First-principles data

TaHfYO6 (space group P-31c, No. 163) was studied in DFT (r2SCAN), where its calculated lowest direct band-gap energy E_dir equals 4.702 eV. C10H9NO2 (space group P21, No. 4) (at 1 GPa) was studied in r2SCAN+D3(BJ), where its lowest zone-centre optic mode frequency (negative when imaginary) equals 46.56 1/cm. Within DFT (r2SCAN), Sn2Hf (space group Cmcm, No. 63) is found to have a formation enthalpy of -0.2 eV atom⁻¹. Within DFT (r2SCAN), BiAcK2Te4 (space group P2/m, No. 10) is found to have a formation enthalpy of -1.2 eV atom⁻¹.